DFT results

Task: estimate the rSCAN result for the (0001) surface of hcp Li [P63/mmc] (5.1 Å film).
Answer: surface energy 0.49 J/m²